reduced-density amorphous InGaZnO₄ (ρ = 5.24 g cm⁻³), Zn atom (neighbours O at 1.93, 1.95 and 1.99 Å; H at 1.72 Å; nearest metal Zn at 2.85 Å; 1.72 Å from the defect) at an O vacancy holding one H (charge -1; as H on metal; the missing O was bonded to 2 In and 2 Zn; nearest metals Zn at 2.1 Å, In at 2.2 Å, In at 2.3 Å, Zn at 2.3 Å and Ga at 3.4 Å) by LAK ΔSCF on r2SCAN geometries (remark: not checked against measurements; a learned potential made the glass; it may ionize in a larger cell; metals trap two of the electrons, and in HSE06 such forms are almost never as stable as charge +1; without the cell's charged background, about 0.2 eV higher per unit of positive charge) -> core-level Zn 2p binding-energy shift (relative to its element's mean in the defect-free film) -0.13 eV